First-principles data

MoIrNiZn in I-4m2, in the TaIrNiZn lattice; LAK; theoretical band gap: 0.00 eV
In2Al3Sb5 in R3m; GW (G0W0@r2SCAN); theoretical band gap: 1.42 eV
B2PAs in I-42d, +1.6% biaxial strain parallel to (100), zero out-of-plane strain; PBEsol; theoretical band gap: 0.95 eV
AgBS2 in I-42d; r2SCAN+D4; static dielectric constant: 9.3
MgTaIr2 in I4/mmm; r2SCAN; electronic DOS in a window of about ±0.2 eV centered on the Fermi energy: 0.222 states/eV per atom; mean carrier speed at the Fermi energy: 8.026 10⁵ m/s; direction-averaged ωp: 5.027 eV; ωp (basal plane): 1.555 eV; c-axis Drude plasma frequency: 8.425 eV; orientationally averaged ρλ figure of merit: 16.22 10⁻¹⁶ Ω m²
Zn2Cd3S2Te3 in Imm2; PBEsol; V/N: 27.6 Å³ per atom
In2SnBr2I2 in C2/m; PBEsol (remark: doubtful); static dielectric constant: 33.1
Cu2P in Fm-3m; PBEsol (remark: without LO-TO splitting); top zone-centre optical mode: 292 cm^-1
LiSbS2 in Pnma; SevenNet-0+D3(BJ) (machine-learned potential); compression modulus: 35 GPa
ZnMnF6 in R-3; MACE-MPA-0 (machine-learned potential); V/N: 13.1 Å³ per atom
SrMg2Ti2O7 in Imm2, -1% [100] uniaxial strain; HSE06; theoretical band gap: 3.80 eV
TiNbMoAl in P4mm, +5.4% [001]/[110] shear strain; r2SCAN; electronic DOS in a window of about ±0.2 eV centered on the Fermi energy: 0.450 states/eV per atom; mean carrier speed at the Fermi energy: 3.012 10⁵ m/s; strain-induced change in total energy: 11.64 meV atom⁻¹; stress in shear: 4.183 GPa
MoNb2W3 in P4/mmm; HISS+SOC; theoretical band gap: 0.00 eV
Mo2S2SeTe in Cm, +1% biaxial strain in the (100) plane; r2SCAN+D3(BJ); unit cell dimension a: 12.98 angstrom; b: 3.325 angstrom; lattice parameter c: 5.748 angstrom; mass per unit volume: 6.258 g/cm³; mean nearest-neighbor separation: 2.485 angstrom; shortest S–neighbor distance in the first coordination shell: 2.418 angstrom
TaW2MoN4 in Amm2; PET-MAD-S 1.6 (machine-learned potential); compression modulus: 295 GPa
Ca2PtCu3 in R-3m; PET-OMat-S (machine-learned potential); elastic stiffness constant C44: 31.67 GPa; νH: 0.347; longitudinal acoustic velocity (polycrystalline average): 3.974 km s⁻¹; transverse sound velocity vt of the polycrystalline aggregate: 1.924 km s⁻¹; θD from the mean sound velocity: 247.3 K